DFT results

Hg2SSe in Cm by PBEsol (remark: doubtful: it includes the strain energy of another functional's geometry) -> energy of formation -0.21 eV/atom
zirconium diselenide in #164, -2% uniaxial deformation along [1-100] by LDA (remark: without LO-TO splitting) -> top optical phonon 255 cm-1